crystal	case	theory	remark	binding energy (positive if bound) relative to interstitial H 4.9 Å into the amorphous In2O3 (Fermi level at the VBM of amorphous In2O3) [eV]
defect complex of Cu_In and H near the interface of amorphous HfO2 on amorphous In2O3	depth in a-In2O3 = 3.2 Å, relative to interface 1	r2SCAN	one site in one model; includes a wider rearrangement of the stack; not checked against measurements	-0.12